crystal & space group & case & method & remark & result \\
\hline
W2AlC & P63/mmc & on the lattice of V2AlC & WC & - & computed VBM–CBM gap 0.0 eV \\
Tl2N2O3S3 & Pm & in the unit cell of Cs2N2O3S3 & RPBE & - & computed VBM–CBM gap 0.9 eV \\
MnFePtPd & Cmmm & +1% (001) biaxial strain & DFT (PBEsol) & - & volume per atom 14 Å³ per atom \\
AlBiFe2O6 & R3 & - & DFT (LDA) & doubtful: the gap is so narrow that the bands may be inverted & effective mass of electrons 1.57 mₑ \\